Sn2S3Te (R-3m) was studied in PET-OMAD-S+D3(BJ) (machine-learned potential), where its bulk modulus B equals 42 GPa.
Within r²SCAN, S substituting for N (next to 3 Hf, 1 Ti and 2 Zr) in Hf2ZrTiN4 (P-1) (1 in 16) is found to have an a-axis lattice constant of 3.210 Å, a b lattice parameter of 5.544 Å, a unit-cell parameter c of 5.549 Å, an average bond length at the dopant site (6 nearest neighbors) of 2.449 Å and a relative change in volume per atom of 3.139 %.
A (100)-oriented surface of ordered Ga$_{0.2}$Al$_{0.8}$As (Imm2) (6.0 Å film) was studied in GGA-PBEsol, where its surface energy equals 0.8 J/m².
Within AM05, the (001) surface of CdO (Fm-3m) (9.4 Å film) (remark: doubtful) is found to have a density of states N(E) averaged over approximately E$_{F}$ ± 0.2 eV of 0.057 states/eV per atom.
ordered PdGe$_{0.5}$Si$_{0.5}$ (Pmc2$_{1}$) was studied in GGA-PBEsol, where its ρ equals 8.565 g/cm³, its average nearest-neighbor distance ⟨d$_{NN}$⟩ equals 2.452 Å, its a-axis lattice constant equals 3.517 Å, its b lattice parameter equals 6.154 Å, its unit-cell parameter c equals 5.617 Å and its average distance from Pd to its 10 nearest neighbors equals 2.685 Å.
Within AM05, a neutral Sb vacancy in Cu2Sb (P4/nmm) (24-atom cell, Sb-rich) (remark: doubtful: it includes the strain energy of another functional's geometry) is found to have a defect formation energy of 2.0 eV.
The V$_{Bi}^{0}$ defect in tetragonal bismuth oxide bromide (24-atom cell, from the pure elements) was studied in DFT-LDA, where its defect formation energy equals 6.7 eV.
InAlO$_{3}$ (R32) was studied in RPBE+D3 (remark: doubtful: it includes the strain energy of another functional's geometry), where its ΔE$_{f}$ equals -2.1 eV per atom.
HfZrCrN$_{3}$ (P3m1) was studied in DFT-LDA, where its density of states N(E) averaged over approximately E$_{F}$ ± 0.4 eV equals 0.352 states/eV per atom, its spin polarization P close to the Fermi level equals -6.47 % and its largest local magnetic moment (spin contribution) equals 1.960 μB.
A sheet of HfSSe (P3m1) (3 layers) was studied in optB88-vdW (remark: doubtful), where its ionisation energy equals 6.0 eV.
Within GGA-PBEsol, the (110) surface of Li2AgGe (Fm-3m) (6.6 Å film) is found to have a surface energy of 0.8 J/m².
Within GGA-PBEsol, an ultrathin sheet of HfSn$_{2}$STe$_{3}$Se$_{2}$ is found to have an average nearest-neighbor distance ⟨d$_{NN}$⟩ of 2.707 Å, a thickness between the outermost atoms of 4.111 Å, an a-axis lattice constant of 3.738 Å, a b lattice parameter of 20.65 Å, an average distance from Se to its 3 nearest neighbors of 2.716 Å and an average distance from Te to its 3 nearest neighbors of 2.922 Å.
A (100)-oriented surface of ordered PtGe$_{0.5}$Si$_{0.5}$ (Pmma) (9.8 Å film) was studied in PET-MAD-S 1.6 (machine-learned potential), where its surface energy equals 0.6 J/m².
A (100)-oriented surface of hafnium silicon selenide (P4/nmm) (7.1 Å film) was studied in HSE (remark: doubtful: the step to a band edge, which was taken from another method's bands, may not hold here), where its calculated minimum vertical band gap equals 0.589 eV.
In experiments on Al0.8Ga0.2Sb (alloy, F-43m), the band gap is 1.49 eV (300 K, cast ingot, p-type 8.6e17 to 2.8e18 cm-3, optical). Within r²SCAN, the (11-20) surface of GaAl4Sb5 (R3m) (8.7 Å film) is found to have a calculated bandgap energy of 0.9 eV.
IrGa$_{3}$ (P4$_{2}$/mnm) was studied in DFT-LDA, where its density of states N(E) averaged over approximately E$_{F}$ ± 0.4 eV equals 0.220 states/eV per atom.
A (001)-oriented surface of KSbSe$_{2}$ (P2/c) (12.5 Å film) was studied in HSE06@PBE, where its CBM depth below vacuum equals 3.6 eV.
Within GGA-PBEsol, the Cl$_{Se}$ defect in manganese selenide (C2/m) (under +2% of biaxial strain in the (11-20) plane, 1 in 18) is found to have an a-axis lattice constant of 6.596 Å, a b lattice parameter of 3.677 Å, a unit-cell parameter c of 3.813 Å, an average bond length at the dopant site (6 nearest neighbors) of 2.826 Å and a relative change in volume per atom of -0.462 %.
Within DFT-LDA, a (10$\bar{1}$0)-oriented surface of wurtzite aluminum arsenide (6.9 Å film) is found to have an average nearest-neighbor distance ⟨d$_{NN}$⟩ of 2.389 Å, a geometric slab thickness excluding atomic radii of 5.088 Å and a minimum atomic pair distance r$_{min}$ of 2.351 Å.
Within GGA-PBE, a (100)-oriented surface of LiP$_{5}$ (Pna2$_{1}$) (15.7 Å film) is found to have an average nearest-neighbor distance ⟨d$_{NN}$⟩ of 2.269 Å, a geometric slab thickness excluding atomic radii of 14.45 Å and a minimum atomic pair distance r$_{min}$ of 2.190 Å.
An ultrathin sheet of ordered Ta$_{0.5}$Nb$_{0.5}$SeSI$_{2}$ was studied in GGA-PBEsol, where its E$_{mix}$ (reference: NbSeSI$_{2}$ and TaSeSI$_{2}$ sheets of the same type) equals -1.257 meV atom⁻¹.
The (11-20) surface of PtTe2 (P-3m1) (8.1 Å film) was studied in PET-MAD-S 1.6 (machine-learned potential), where its surface energy equals 0.8 J/m².
Within GGA-PBEsol, a (100)-oriented surface of SrAg$_{2}$Si$_{2}$ (I4/mmm) (4.3 Å film) (remark: doubtful: it includes the strain energy of another functional's geometry) is found to have a surface energy of 1.2 J/m².
Within EAM (force field), Al$_{3}$Ag (Pm$\bar{3}$m) is found to have a shear modulus (VRH average) of 27.50 GPa, a Young's modulus (Voigt–Reuss–Hill average) of 75.31 GPa, an enthalpy of mixing ΔH$_{mix}$ with respect to pure Fm$\bar{3}$m silver and Fm$\bar{3}$m aluminum of -29.72 meV atom⁻¹, a Voigt-Reuss-Hill Poisson ratio ν$_{VRH}$ of 0.369, a polycrystalline longitudinal sound velocity of 5.319 km s⁻¹ and a polycrystalline shear wave velocity of 2.420 km s⁻¹.
The Ti$_{Zr}$ defect in cubic Laves phase ZrV$_{2}$ (1 in 8) was studied in r²SCAN, where its substitutional energy equals 0.1 eV.
Within GGA-PBEsol, a (010)-oriented surface of FeNiB$_{2}$ (P2$_{1}$/m) (9.0 Å film) (remark: doubtful) is found to have a surface energy of 3.3 J/m².
A neutral Se vacancy in LaCuOSe (P4/nmm) (32-atom cell, from the pure elements) was studied in PET-OMat-S (machine-learned potential), where its defect formation energy equals 2.5 eV.
A (100)-oriented surface of ordered Ta$_{0.5}$Nb$_{0.5}$C (C2/m) (9.0 Å film) was studied in GGA-PBE, where its WF equals 3.5 eV.
Within PW91, Co$_{4}$AlFe$_{3}$ (Im$\bar{3}$m) (remark: doubtful: it includes the strain energy of another functional's geometry) is found to have an energy of mixing ΔE$_{mix}$ (reference states: CoFe and CoAl, both in space group Pm$\bar{3}$m) of 3.453 meV atom⁻¹.
Al substituting for Ge in zinc-blende GeC (F-43m) (1 in 16) was studied in r²SCAN, where its substitutional energy equals 0.0 eV.
Within r²SCAN, Zr$_{2}$CN (P4/mmm) is found to have a density of states N(E) averaged over approximately E$_{F}$ ± 0.2 eV of 0.232 states/eV per atom and a mean Fermi velocity ⟨v$_{F}$⟩ of 8.618 10⁵ m/s.
Within PBE+D3(BJ), an ultrathin sheet of Janus SnSSe (4 layers) (remark: doubtful) is found to have an ionisation energy of 5.5 eV.